Simulation summary

orthorhombic Ge3Ti2Zn (space group Amm2)
functional: DFT (PBEsol)
shear modulus G: 79 GPa
Young modulus: 194 GPa

rhombohedral Al6O12W (space group R-3), temperature: 300, mass of: W, mass: 96.0
functional: Boltzmann equation in r2SCAN, with W's mass set to 96
share of κ_lat due to interband phonon tunnelling at 300 K (r2SCAN, Boltzmann equation, mass substitution on one element): 14.96 %
Γ_4ph/Γ_total of heat-carrying phonons at 300 K (r2SCAN, BTE, mass of one element changed): 3.4 %
mean free path above which phonons carry half of the heat at 300 K (Boltzmann transport equation, r²SCAN, altered mass for one element): 25.2 nm
BTE-calculated LTC along the a axis at 300 K using r2SCAN with one element assigned a different mass: 7.07 W m-1 K-1
r2SCAN lattice thermal conductivity κ_lat in the b direction at 300 K from the Boltzmann transport equation with one element's mass altered: 7.07 W m-1 K-1
κ_L along c at 300 K (r2SCAN BTE, mass of one atomic species changed): 8.13 W m-1 K-1

monoclinic La2O12W3 (010) surface (space group C2/c)
functional: r2SCAN meta-GGA
surface energy per unit area: 0.49 J/m²

tetragonal AsSeTh (space group P4/nmm)
functional: DFT (PBEsol)
volumetric mass density: 9.13 g/cm³
E_compound − E_competing phases: -17 meV atom⁻¹
DOS at E_F: 0.43 per eV per atom